Simulation summary

formula  space group  method  calculated electronic band gap [eV]  measured
chalcopyrite ZnGeAs2  I-42d  DFT-HSE06  1.04  band gap = 1.15 eV (chalcopyrite, 300 K)
cubic RuMg6O8  #225  DFT-HSE06  2.03  -